Computed values

With r2SCAN+rVV10, we obtain for ordered MoSe$_{0.5}$S$_{1.5}$ (P6$_3$/mmc, No. 194) a ρ of 5.42 g/cm3, a decomposition energy ΔE$_d$ (compound minus competing phases) of 1 meV/atom and a cohesive energy of the solid of 4.90 eV/atom.
Calculations on the yttrium zirconium oxide Y$_2$ZrO$_5$ (Pnma, No. 62) with DFT (r2SCAN) yield a magnetic moment per atom of 0.00 μB/atom.
With an optimally tuned hybrid with spin-orbit coupling, we obtain for the calcium magnesium zirconium nitride CaMg$_2$Zr$_3$N$_6$ (Fddd, No. 70) a calculated band gap of 1.20 eV.
Calculations on LiCdZn$_7$GaSe$_2$S$_8$ (P2$_1$, No. 4) with DFT (r2SCAN) yield a volume of 20.8 Å^3/atom.
With r2SCAN+rVV10, we obtain for ordered Na$_{0.5}$Li$_{0.5}$BiSe$_2$ (R$\bar{3}$m, No. 166) a ρ of 6.31 g/cm3, a decomposition energy ΔE$_d$ (compound minus competing phases) of 1 meV/atom and a cohesive energy of the solid of 3.17 eV/atom.
With DFT (r2SCAN), we obtain for Cu3Au-type ScIr$_3$ a formation energy from the elements of -0.66 eV/atom.
Calculations on Ac$_2$O$_2$Te (I4/mmm, No. 139) with r2SCAN+rVV10 yield a formation energy from the elements of -3.32 eV/atom.
Calculations on the gallium aluminum selenide GaAlSe$_3$ (Cmc2$_1$, No. 36) with r2SCAN+rVV10 yield a volume of 22.9 Å^3/atom.
Calculations on intermetallic Ca$_3$Pd$_{12}$Ag (Im$\bar{3}$m, No. 229) with DFT (r2SCAN) yield a formation energy from the elements of -0.38 eV/atom.
Calculations on the magnesium scandium oxide Mg$_2$Sc$_2$O$_5$ (Pbam, No. 55) with DFT (r2SCAN) yield a volume of 10.3 Å^3/atom.
Calculations on TlHo$_2$(AsO$_4$)$_3$ (I4$_1$/a, No. 88) with r2SCAN+rVV10 (remark: or more) yield a largest principal effective mass of holes of 50 m_e.
Calculations on Ca$_2$YAgAsBr$_5$ (P3m1, No. 156) with r2SCAN+rVV10 yield a ρ of 4.23 g/cm3, a decomposition energy ΔE$_d$ (compound minus competing phases) of 67 meV/atom and a cohesive energy of the solid of 4.08 eV/atom.
Calculations on AlMo$_3$Si$_2$ON$_8$H$_3$ (Cm, No. 8) with r2SCAN+D4 yield a shear modulus of 67 GPa and a Young's modulus of elasticity of 172 GPa.
Calculations on Ni18SiSb17 (Cm) with DFT (r2SCAN) yield a formation energy from the elements of -0.19 eV/atom.
With r2SCANh, we obtain for Ca$_3$Ag$_8$PtV$_{16}$O$_{48}$ (P4, No. 75) a ρ of 4.27 g/cm3 and a decomposition energy ΔE$_d$ (compound minus competing phases) of 13 meV/atom.
With DFT (r2SCAN), we obtain for Ru2Co2Y2CaSrSi4 (P2221) a ρ of 5.03 g/cm3, a decomposition energy ΔE$_d$ (compound minus competing phases) of 65 meV/atom, a cohesive energy of the solid of 5.06 eV/atom and a DOS(E$_F$) of 0.55 per eV per atom.
Calculations on the barium dysprosium silver selenide BaDyAgSe$_3$ (Cmcm, No. 63) with DFT (r2SCAN) yield a shear modulus of 25 GPa and a Young's modulus of elasticity of 63 GPa.
Calculations on Li2La5Y3Si6O24(O2) (P3) with DFT (r2SCAN) yield a calculated band gap of 3.62 eV.
Calculations on indium(II) sulfide (Pbca, No. 61) with DFT (r2SCAN) yield a hydrogenic donor binding energy of 62.5 meV, a donor Bohr radius of 9.3 angstrom and a total (electronic + ionic) dielectric constant ε$_0$ for screening of a point charge of 12.6.
With DFT (r2SCAN), we obtain for TlTe2 (I4/mcm) a formation energy from the elements of -0.13 eV/atom.
With r2SCAN+D4, we obtain for the vanadium molybdenum selenide V$_6$MoSe$_{14}$ (Cm, No. 8) (remark: the magnetic order is undecided) a magnetic moment per atom of 0.00 μB/atom.
With r2SCAN+rVV10, we obtain for the (10$\bar{1}$1) surface of cerium thorium oxide CeThO$_4$ (P6$_3$mc, No. 186) (remark: may be polar) a specific surface energy of 1.78 J m-2.
Calculations on Pd$_3$Au$_3$Zn$_2$Ga$_2$Al$_2$(0001) surface (P$\bar{3}$m1, No. 164) (slab: large) with RPBE yield an E$_{ads}$(H) from RPBE of 0.23 eV, a CO adsorption energy (RPBE) of -0.30 eV and a relative adsorption energy E$_{ad}$(H) − E$_{ad}$(CO) at the RPBE level of 0.53 eV.
Calculations on the molybdenum aluminum boride Mo$_2$AlB$_2$ (Pmmn, No. 59) with DFT (r2SCAN) yield a formation energy from the elements of -0.49 eV/atom.
With r2SCAN+U, harmonic, we obtain for the titanium tin oxide TiSnO$_4$ (Pmma, No. 51) a r2SCAN+U frequency of the lowest zone-center optical mode (imaginary reported as negative) of 48 cm-1, a r2SCAN+U maximum zone-center phonon frequency without the nonanalytic correction of 807 cm-1, a lowest phonon frequency at cell-doubling wave vectors (r2SCAN+U, negative if imaginary) of 35 cm-1, a largest imaginary phonon frequency (r2SCAN+U, reported as negative, 0 if none) of 0 cm-1, a maximum phonon frequency ω$_{max}$ calculated with r²SCAN+U of 830 cm-1 and a mean phonon wavenumber at the r²SCAN+U level of 385 cm-1.
Calculations on aluminium metaborate (C2/m, No. 12) with hybrid DFT (HSE06) yield a calculated minimum vertical gap between the valence and conduction bands of 7.21 eV.
With hybrid DFT (HSE06), we obtain for the barium lutetium gallium selenide Ba$_2$LuGaSe$_5$ (Cmc2$_1$, No. 36) a volume of 29.4 Å^3/atom.
With r2SCAN+rVV10, we obtain for KCa$_4$Co$_8$GaGe$_7$ (I4mm, No. 107) (remark: the magnetic order is undecided) a magnetic moment per atom of 0.00 μB/atom.
With DFT (r2SCAN), we obtain for Nb2Si3As (Cmcm) a volume of 15.6 Å^3/atom.
With r2SCANh, we obtain for the lithium rhodium tantalum oxide Li$_4$RhTa$_7$O$_{22}$ (C2, No. 5) a calculated minimum vertical gap between the valence and conduction bands of 1.56 eV, a calculated electronic band gap E$_g$ with SOC included of 1.54 eV, a ρ of 7.25 g/cm3 and a decomposition energy ΔE$_d$ (compound minus competing phases) of 71 meV/atom.
Calculations on the rubidium scandium telluride Rb$_2$Sc$_6$Te$_9$ (P$\bar{6}$2m, No. 189) with r2SCAN+rVV10 yield a bulk modulus K of 34 GPa.
With hybrid DFT (HSE06), we obtain for BaAlON (Cmce, No. 64) a calculated minimum vertical gap between the valence and conduction bands of 3.11 eV.